DFT results

[r2SCAN+rVV10] tetragonal Sr2ZnN2(001)/trigonal Si3N4(10-10): interface separation energy = 2.49 J/m^2, closest atomic contact across the interface = 1.64 angstrom, interfacial dipole energy = -2.06 eV
[r2SCAN] In in Al at 700 K: free energy of solute segregation to grain boundaries = -0.466 eV, minimum segregation energy = -0.772 eV, change in crystal volume due to one solute atom = 9.986 Å³